DFT results

1. tetragonal Ge1 Ni1 Pd1 [P4/nmm], uniaxial strain ε = +0.5% along [001]: rMS-RPBEl calculated band gap 0.00 eV
2. Pd2Ga3 [P-3m1]: r2SCAN ρ 8.648 g/cm³, mean nearest-neighbour (NN) spacing 2.532 Å, cell parameter a 4.252 Å, cell parameter along the c axis 5.176 Å, mean first-shell distance at the Ga site 2.768 Å